CuNbNi$_{6}$ (space group Cmmm, orthorhombic) by HSE06 hybrid DFT => bulk modulus 205 GPa
Ta8Ge3C (space group P422) by HSE06 hybrid DFT => bulk modulus 229 GPa